Simulation summary

At the GGA-PBEsol level, Al4P3Sb (Amm2) (-3.6% strain along [100], no Poisson relaxation) shows an energy relative to the unstrained cell of 12.75 meV/atom and a uniaxial stress, positive in tension of -5.072 GPa. At the SevenNet-0 (machine-learned potential) level, MgSnBr6 (R-3) (+3% biaxial strain in the (0001) plane, other dimensions held) shows an energy relative to the unstrained cell of 5.273 meV/atom and a mean in-plane stress, positive in tension of 0.689 GPa. According to GGA-PBEsol, ZnHfO3 (R3c) (uniaxially strained by +1.5% along [1-100]) has an energy relative to the unstrained cell of 1.668 meV/atom and a uniaxial stress, positive in tension of 3.110 GPa. At the vdW-DF-C09 level, Rb2MgCdF6 (Fm-3m) (+1.5% equibiaxial strain in (001)) shows an energy relative to the unstrained cell of 2.986 meV/atom and a mean in-plane stress, positive in tension of 2.049 GPa. According to MACE-MPA-0 (machine-learned potential), CdHgSTe (R3m) (-2.4% equibiaxial strain in (10-10)) has an energy relative to the unstrained cell of 7.057 meV/atom and a mean in-plane stress, positive in tension of -1.466 GPa. At the r²SCAN level, MgCN2 (R-3m) (-0.5% equibiaxial strain in (11-20)) shows an energy relative to the unstrained cell of 0.645 meV/atom and a mean in-plane stress, positive in tension of -1.578 GPa. According to rev-vdW-DF2, Li3Cl2At (Imm2) (-1.2% equibiaxial strain in (001)) has an energy relative to the unstrained cell of 0.266 meV/atom and a mean in-plane stress, positive in tension of -0.164 GPa. According to MEAM (force field), TiN (-2% equibiaxial strain in (111)) has an energy relative to the unstrained cell of 15.89 meV/atom and a mean in-plane stress, positive in tension of -13.88 GPa. According to r²SCAN, AuGaTe2 (I-42d) (+2.4% uniaxial strain along [110]) has an energy relative to the unstrained cell of 3.165 meV/atom and a uniaxial stress, positive in tension of 1.387 GPa. According to MS0, Al3B2As5 (R3m) (+1.2% biaxial strain in the (10-10) plane) has an energy relative to the unstrained cell of 3.559 meV/atom and a mean in-plane stress, positive in tension of 2.449 GPa. At the r²SCAN level, Mg2PN3 (Cmc2_1) (uniaxially strained by -0.5% along [001]) shows an energy relative to the unstrained cell of 0.129 meV/atom and a uniaxial stress, positive in tension of -0.771 GPa. At the r²SCAN level, Cd3ZnO4 (P-43m) (+1% biaxial strain in the (110) plane, other dimensions held) shows an energy relative to the unstrained cell of 2.342 meV/atom and a mean in-plane stress, positive in tension of 2.450 GPa. According to GGA-PBEsol, Ba2SnPbO6 (C2/m) (uniaxially strained by +2% along [100]) has an energy relative to the unstrained cell of 3.124 meV/atom and a uniaxial stress, positive in tension of 3.341 GPa. At the GGA-PBEsol level, TaNO (I41md) (-4.5% biaxial strain in the (001) plane, other dimensions held) shows an energy relative to the unstrained cell of 113.8 meV/atom and a mean in-plane stress, positive in tension of -33.32 GPa. According to rigid-ion Morse (force field), TiGeO4 (I-4m2) (+1.2% biaxial strain in the (001) plane) has an energy relative to the unstrained cell of 3.226 meV/atom and a mean in-plane stress, positive in tension of 3.942 GPa. According to GGA-PBEsol, ScInS2 (P63/mmc) (-4.5% biaxial strain in the (0001) plane, other dimensions held) has an energy relative to the unstrained cell of 38.08 meV/atom and a mean in-plane stress, positive in tension of -6.826 GPa. According to r²SCAN, MgSnO3 (P2_1/m) (-2.4% strain along [010], no Poisson relaxation) has an energy relative to the unstrained cell of 6.405 meV/atom and a uniaxial stress, positive in tension of -6.683 GPa. At the LDA level, L12 Ag3In (applied [001]–[110] shear of +3.38%) (remark: doubtful) shows an energy relative to the unstrained cell of 1.145 meV/atom. At the GGA-PBEsol level, ScIn2GaN4 (C2/m) (-1.5% equibiaxial strain in (010)) shows an energy relative to the unstrained cell of 6.408 meV/atom and a mean in-plane stress, positive in tension of -6.089 GPa. According to GGA-PBEsol, AlGa3P4 (P3m1) (applied [0001]–[1-100] shear of +3.6%) has an energy relative to the unstrained cell of 3.281 meV/atom and a shear stress of 1.443 GPa. According to optPBE-vdW, AgBi3S6 (P-1) (+0.8% uniaxial strain along [010]) has an energy relative to the unstrained cell of 0.305 meV/atom and a uniaxial stress, positive in tension of 0.484 GPa. At the GGA-PBEsol level, MgC2 (P4_2/mnm) (-0.5% equibiaxial strain in (001)) shows an energy relative to the unstrained cell of 0.498 meV/atom and a mean in-plane stress, positive in tension of -1.224 GPa. At the MACE-MPA-0 (machine-learned potential) level, NiSnF6 (R-3) (uniaxially strained by -2% along [0001]) shows an energy relative to the unstrained cell of 1.190 meV/atom and a uniaxial stress, positive in tension of -1.281 GPa. At the LDA level, InAl3N4 (P3m1) (+0.8% biaxial strain in the (0001) plane) shows an energy relative to the unstrained cell of 1.677 meV/atom and a mean in-plane stress, positive in tension of 3.017 GPa. At the SCAN+rVV10 level, BaCN2 (R-3m) (+0.5% equibiaxial strain in (0001)) shows an energy relative to the unstrained cell of 0.099 meV/atom and a mean in-plane stress, positive in tension of 0.355 GPa. According to GGA-PBEsol, Cu2HgSiSeS2Te (Cm) (-1.5% uniaxial strain along [100], other dimensions held) has an energy relative to the unstrained cell of 2.002 meV/atom and a uniaxial stress, positive in tension of -1.996 GPa. According to PET-OMat-S (machine-learned potential), In4Sn (C2/m) (+1.5% equibiaxial strain in (001)) has an energy relative to the unstrained cell of 1.425 meV/atom and a mean in-plane stress, positive in tension of 0.565 GPa. At the rigid-ion Morse (force field) level, CaAl2O4 (P2_1/m) (+0.8% equibiaxial strain in (001)) shows an energy relative to the unstrained cell of 1.567 meV/atom and a mean in-plane stress, positive in tension of 3.030 GPa. According to MACE-MPA-0 (machine-learned potential), Ta2NbAsP2 (Amm2) (uniaxially strained by -3% along [001]) has an energy relative to the unstrained cell of 10.65 meV/atom and a uniaxial stress, positive in tension of -7.120 GPa. According to SCAN+rVV10, Pb2CdSnSe4 (R3m) (uniaxially strained by +1.6% along [0001]) has an energy relative to the unstrained cell of 0.990 meV/atom and a uniaxial stress, positive in tension of 0.757 GPa. At the TM level, Cd4Hg2STe5 (P3m1) (+2% biaxial strain in the (0001) plane, other dimensions held) shows an energy relative to the unstrained cell of 6.906 meV/atom and a mean in-plane stress, positive in tension of 1.739 GPa. According to r²SCAN, InGa3PSb2As (Pmm2) (uniaxially strained by -3% along [001]) has an energy relative to the unstrained cell of 4.978 meV/atom and a uniaxial stress, positive in tension of -1.944 GPa.